Calculated properties

## wurtzite aluminum nitride [#186], Pd_Al, charge 0, spin 3/2, about C3v symmetry, nucleus: Al with 4 N at 1.87 to 1.90 Å, 3.11 Å from the atom with the most spin, mean of 3 alike
HSE results
remark: the isotropic part lacks core polarization
²⁷Al isotropic hyperfine coupling constant: -1.08 MHz
²⁷Al anisotropic hyperfine constant b (A∥ = a + 2b): 0.44 MHz

## alpha-alumina [#167], Be_Al, charge +2, spin 3/2, about C3 symmetry, nucleus: Al with 6 O at 1.83 to 2.00 Å, 1.9 Å from the atom with the most spin, mean of 3 alike
PBEsol on HSE06 geometries results
remark: the isotropic part lacks core polarization
²⁷Al isotropic hyperfine coupling constant: -6.54 MHz
²⁷Al anisotropic hyperfine constant b (A∥ = a + 2b): 0.35 MHz